DFT results

compound, space group, functional, ρ [g cm⁻³], ΔE vs. competing phases [meV/atom], E_coh per atom [eV/atom], total DOS at the Fermi energy [per eV per atom]
tetragonal MnIr₂, I4/mmm, r²SCAN, 17.60, 49, 6.10, 0.68